{"formula": "amorphous HfO2 with 6.7 OH per nm²", "case": "reaction O-H* + HfCp(OMe)3 → O-Hf(C5H5)(OMe)2* + MeOH (HfCp(OMe)3 = (cyclopentadienyl)trimethoxohafnium) at a full inhibitor layer of (dimethylamino)trimethylsilane (bound by SiMe3(NMe2) + H* → SiC3H9* + C2H7N; 2.5 per nm²), 1.19 nm² cell, gas at 10 Pa", "xc": "transition-state theory on HSE06-D3(BJ)//r2SCAN+rVV10", "remark": "not checked against measurements; one patch of a glass that a learned potential made; with estimated vibrations", "log10 of the net rate per site in s⁻¹, ignoring competing reactions (150 °C)": -9.5, "log10 of the net rate per site in s⁻¹, ignoring competing reactions (250 °C)": -9.1, "log10 of the net rate per site in s⁻¹, ignoring competing reactions (350 °C)": -8.8}